Computed values

compound & space group & theory & result \\
\hline
AgAsS₂ & No. 4 & r2SCAN with spin–orbit coupling & spin-orbit-induced spin splitting in the valence band 28 meV; magnitude of the conduction-band spin splitting 2 meV; conduction-band spin-splitting coefficient α 0.09 eV Å \\
BaScF₅ & No. 15 & r2SCAN with spin–orbit coupling & spin-orbit-induced spin splitting in the valence band 0.00 meV; valence-band spin-splitting strength αv 0.00 eV Å; magnitude of the conduction-band spin splitting 0.00 meV; conduction-band spin-splitting coefficient α 0.00 eV Å \\
RbKGa₂Cl₈ & No. 148 & r2SCAN with spin–orbit coupling & spin-orbit-induced spin splitting in the valence band 0.00 meV; valence-band spin-splitting strength αv 0.00 eV Å; magnitude of the conduction-band spin splitting 0.00 meV; conduction-band spin-splitting coefficient α 0.00 eV Å \\
PdSCl4 & C2/c & r2SCAN with spin–orbit coupling & spin-orbit-induced spin splitting in the valence band 0.00 meV; valence-band spin-splitting strength αv 0.00 eV Å; magnitude of the conduction-band spin splitting 0.00 meV; conduction-band spin-splitting coefficient α 0.00 eV Å \\
K₂NaInAs₂ & No. 72 & r2SCAN with spin–orbit coupling & spin-orbit-induced spin splitting in the valence band 0.00 meV; valence-band spin-splitting strength αv 0.00 eV Å; magnitude of the conduction-band spin splitting 0.00 meV; conduction-band spin-splitting coefficient α 0.00 eV Å \\
PbHF₃ & No. 11 & r2SCAN with spin–orbit coupling & spin-orbit-induced spin splitting in the valence band 0.00 meV; valence-band spin-splitting strength αv 0.00 eV Å; magnitude of the conduction-band spin splitting 0.00 meV; conduction-band spin-splitting coefficient α 0.00 eV Å \\
BiInWO₆ & No. 163 & r2SCAN with spin–orbit coupling & spin-orbit-induced spin splitting in the valence band 0.00 meV; valence-band spin-splitting strength αv 0.00 eV Å; magnitude of the conduction-band spin splitting 0.00 meV; conduction-band spin-splitting coefficient α 0.00 eV Å \\
K₂SiH₂F₄ & No. 12 & r2SCAN with spin–orbit coupling & spin-orbit-induced spin splitting in the valence band 0.00 meV; valence-band spin-splitting strength αv 0.00 eV Å; magnitude of the conduction-band spin splitting 0.00 meV; conduction-band spin-splitting coefficient α 0.00 eV Å \\
Tl4HgBr6 & P4/mnc & r2SCAN with spin–orbit coupling & spin-orbit-induced spin splitting in the valence band 0.00 meV; valence-band spin-splitting strength αv 0.00 eV Å; magnitude of the conduction-band spin splitting 0.00 meV; conduction-band spin-splitting coefficient α 0.00 eV Å \\
Na₂LiCaCl₅ & No. 36 & r2SCAN with spin–orbit coupling & spin-orbit-induced spin splitting in the valence band 0.00 meV; magnitude of the conduction-band spin splitting 0.00 meV \\
Fr₂KBr₃ & No. 164 & r2SCAN with spin–orbit coupling & spin-orbit-induced spin splitting in the valence band 0.00 meV; valence-band spin-splitting strength αv 0.00 eV Å; magnitude of the conduction-band spin splitting 0.00 meV; conduction-band spin-splitting coefficient α 0.00 eV Å \\
C₁₂H₁₀N₄O₂ & No. 15 & r2SCAN with spin–orbit coupling & spin-orbit-induced spin splitting in the valence band 0.00 meV; valence-band spin-splitting strength αv 0.00 eV Å; magnitude of the conduction-band spin splitting 0.00 meV; conduction-band spin-splitting coefficient α 0.00 eV Å \\
C₆H₁₃Cl₂NO & No. 2 & r2SCAN with spin–orbit coupling & spin-orbit-induced spin splitting in the valence band 0.00 meV; valence-band spin-splitting strength αv 0.00 eV Å; magnitude of the conduction-band spin splitting 0.00 meV; conduction-band spin-splitting coefficient α 0.00 eV Å \\
C₂₀H₃₂Cl₉In₃P₄ & No. 1 & r2SCAN with spin–orbit coupling & spin-orbit-induced spin splitting in the valence band 0.00 meV; magnitude of the conduction-band spin splitting 0.00 meV \\
C₁₄H₁₄Cl₂Sn & No. 15 & r2SCAN with spin–orbit coupling & spin-orbit-induced spin splitting in the valence band 0.00 meV; valence-band spin-splitting strength αv 0.00 eV Å; magnitude of the conduction-band spin splitting 0.00 meV; conduction-band spin-splitting coefficient α 0.00 eV Å \\
C₁₅H₁₂Ag₂N₄O₆S & No. 2 & r2SCAN with spin–orbit coupling & spin-orbit-induced spin splitting in the valence band 0.00 meV; valence-band spin-splitting strength αv 0.00 eV Å; magnitude of the conduction-band spin splitting 0.00 meV; conduction-band spin-splitting coefficient α 0.00 eV Å \\